With HSE06, we obtain for As on Ga's site next to Ga on As's site in zinc-blende GaAs [F-43m] (charge +1, spin 1/2, about Cs symmetry, nucleus: As with 4 Ga at 2.45 to 2.46 Å, 8.0 Å from the atom with the most spin, mean of 2 alike) (remark: probably depends on the cell's size; sensitive to the k-mesh; rough, as it's sensitive to the k-mesh) a ⁷⁵As nuclear quadrupole coupling constant of -7.69 MHz and an electric field gradient asymmetry parameter of 0.67.